Computed values

When Cd2SnGeP4 (space group I-4) (+2.4% biaxial strain in the (100) plane) is calculated with hybrid DFT (HSE06), the lowest optical phonon at the zone centre (negative if imaginary) is 65.22 cm⁻¹.
We ran PET-MAD-S 1.6 (machine-learned potential) on titanium tungsten molybdenum carbide (Ti2WMoC4) (space group P2/m) and found that its lowest optical phonon at the zone centre (negative if imaginary) is -150.7 cm⁻¹.
When the Mg-Pd-Al compound MgPd5Al4 (space group P4/mmm) is calculated with DFT-PBEsol, the lowest optical phonon at the zone centre (negative if imaginary) is 61.57 cm⁻¹, the resistivity from phonons at 300 K (in the basal plane) is 7.665 μΩ cm, the resistivity from phonons at 300 K (along c) is 10.99 μΩ cm, the electron-phonon coupling constant λ is 0.400 and the electrons' mean free path at 300 K is 13.85 nm.
When hafnium titanium germanide (HfTiGe4) (space group Amm2) (+1.2% biaxial strain in the (001) plane) is calculated with DFT (r2SCAN), the lowest optical phonon at the zone centre (negative if imaginary) is 88.53 cm⁻¹.
When Ca2Au2PSb (space group P3m1) (at 1 GPa) is calculated with SevenNet-l3i5 (machine-learned potential), the lowest optical phonon at the zone centre (negative if imaginary) is 48.89 cm⁻¹.
When GeSi2C2Sn (space group P3m1) is calculated with PET-MAD-S 1.6 (machine-learned potential), the lowest optical phonon at the zone centre (negative if imaginary) is 102.7 cm⁻¹.
We ran DFT (r2SCAN) on the Ir-Co-Ni compound Ir2CoNi (space group I-4m2) (remark: doubtful: a missing or small moment may come from starting with too little spin, or none) and found that its lowest optical phonon at the zone centre (negative if imaginary) is 152.6 cm⁻¹.
We ran SevenNet-l3i5 (machine-learned potential) on scandium aluminum arsenide (ScAl4As5) (space group I-4) and found that its lowest optical phonon at the zone centre (negative if imaginary) is 79.80 cm⁻¹.
When In4GaPSb4 (space group R3m) is calculated with DFT-PBEsol, the lowest optical phonon at the zone centre (negative if imaginary) is 26.15 cm⁻¹.
When LaNiPdAs2 (space group I-4m2) is calculated with MACE-MPA-0 (machine-learned potential), the lowest optical phonon at the zone centre (negative if imaginary) is -31.93 cm⁻¹.
When HfZr2Se3Te3 (space group P3m1) (at 3 GPa) is calculated with rVV10, the lowest optical phonon at the zone centre (negative if imaginary) is 26.92 cm⁻¹.
We ran DFT-PBEsol on radium strontium bromide (RaSrBr4) (space group R-3m) (+2% biaxial strain in the (0001) plane) and found that its lowest optical phonon at the zone centre (negative if imaginary) is 40.16 cm⁻¹, its mean electronic relative permittivity is 3.359, its long-wavelength refractive index (mean over directions) is 1.833 and its birefringence (extraordinary less ordinary index) is -0.006.